Calculated properties

GGA-PBE predicts that Mn2AlBi [Pmn2_1, no. 31] has a density of states within about 0.2 eV of the Fermi level of 1.046 states/eV per atom, a spin polarisation near the Fermi level of -46.22 % and a largest spin moment on one atom of 3.041 μB.
GGA-PBEsol gives NaMoO2 [R-3m] (-0.75% biaxial strain in the (11-20) plane) a density of states within about 0.2 eV of the Fermi level of 0.260 states/eV per atom, a mean Fermi velocity of 6.392 10⁵ m/s, an energy relative to the unstrained cell of 1.351 meV/atom and a mean in-plane stress, positive in tension of -2.605 GPa.
GGA-PBEsol predicts that PdCoO2 delafossite (-4.5% uniaxial strain along [1-100]) (remark: doubtful) has a density of states within about 0.2 eV of the Fermi level of 0.175 states/eV per atom.
GGA-PBE gives Fe3Co2Pt [P-3m1] (on the lattice of Fe3Co2Ni) a density of states within about 0.2 eV of the Fermi level of 1.042 states/eV per atom, a spin polarisation near the Fermi level of -73.15 % and a largest spin moment on one atom of 2.705 μB.
GGA-PBEsol gives AuCuAl [P3m1, no. 156] (at 9 GPa) a density of states within about 0.2 eV of the Fermi level of 0.286 states/eV per atom and a mean Fermi velocity of 9.010 10⁵ m/s.
GGA-PBE predicts that calcium trisulfide (CaS3) [Pmm2, no. 25] (at 0.5 GPa) (remark: doubtful) has a density of states within about 0.2 eV of the Fermi level of 0.166 states/eV per atom.
GGA-PBE gives Ga2AlInAsBi3 [Cm, no. 8] (+1% uniaxial strain along [010]) (remark: doubtful) a density of states within about 0.2 eV of the Fermi level of 0.068 states/eV per atom.
GGA-PBE gives WMoSi4 [Cmmm, no. 65] (+3% biaxial strain in the (100) plane, other dimensions held) (remark: doubtful) a density of states within about 0.2 eV of the Fermi level of 0.101 states/eV per atom.
r2SCAN+rVV10 predicts that Mn6PtNiN2 [P4/mmm, no. 123] (+2.4% biaxial strain in the (001) plane, other dimensions held) has a density of states within about 0.2 eV of the Fermi level of 1.274 states/eV per atom, an energy relative to the unstrained cell of 26.11 meV/atom and a mean in-plane stress, positive in tension of 16.36 GPa.
GGA-PBEsol predicts that Hf2VC3 [I4/mmm] has a density of states within about 0.2 eV of the Fermi level of 0.373 states/eV per atom.
GGA-PBE predicts that Nb2CN [R-3m, no. 166] (-0.5% biaxial strain in the (10-10) plane) has a density of states within about 0.2 eV of the Fermi level of 0.314 states/eV per atom and a mean Fermi velocity of 7.405 10⁵ m/s.
LDA predicts that GeGa2Te4 [I-4m2] (on the lattice of GeSc2Te4) has a density of states within about 0.2 eV of the Fermi level of 0.636 states/eV per atom.
GGA-PBEsol predicts that MoFe2B4 [Immm, no. 71] has a density of states within about 0.2 eV of the Fermi level of 0.534 states/eV per atom, a spin polarisation near the Fermi level of -61.97 % and a largest spin moment on one atom of 0.716 μB.
GGA-PBEsol gives TiMoCo6 [P4/mmm, no. 123] a density of states within about 0.2 eV of the Fermi level of 0.931 states/eV per atom.
rev-vdW-DF2 predicts that TiNbN2 [P4/mmm, no. 123] (+1% uniaxial strain along [110]) has a density of states within about 0.2 eV of the Fermi level of 0.467 states/eV per atom, a mean Fermi velocity of 7.799 10⁵ m/s, an energy relative to the unstrained cell of 1.900 meV/atom and a uniaxial stress, positive in tension of 5.960 GPa.
GGA-PBE gives PdAu2Ag2Sb [P-4m2, no. 115] (+3% shear strain between [110] and [001]) a density of states within about 0.2 eV of the Fermi level of 0.410 states/eV per atom.